{"formula": "Mg₃BeSe₄ (magnesium beryllium selenide)", "sg": "P-43m, no. 215", "xc": "SOGGA", "polycrystalline longitudinal sound velocity [km s⁻¹]": 4.788, "polycrystalline transverse sound velocity [km s⁻¹]": 2.338, "elastic Debye temperature θD [K]": 273.2}
{"formula": "Hg₄SSeTe₂", "sg": "I-42m, no. 121", "case": "+2.4% uniaxial strain parallel to [110]", "xc": "PET-OMat-S+D3(BJ) (machine-learned potential)", "E_strain [meV atom⁻¹]": 1.919, "uniaxial tensile stress (negative in compression) [GPa]": 0.810}
{"formula": "HgInSe (mercury indium selenide)", "sg": "P-6m2, no. 187", "xc": "TPSS", "theoretical minimum vertical band gap [eV]": 0.830}
{"formula": "CoSr2I6", "sg": "C2/m", "xc": "DFT-PBEsol", "largest local spin magnetic moment μ_spin [μ_B]": 2.272}